Computed values

formula	space group	system	method	remark	lowest phonon scattering resonance frequency (sharp or broad) from phase-shift analysis [THz]
3C-SiC	F-43m	Li on Si's site, charge -1, 2 unpaired electrons	HSE06 (partly with r2SCAN force constants) + T-matrix	not checked against measurements; the defect's scattering is probably a little low; a charged defect's resonance can depend on the cell's size; leaves out scattering by the defect's spin or reorientation; rough, as its electronic state depends on the k-points	12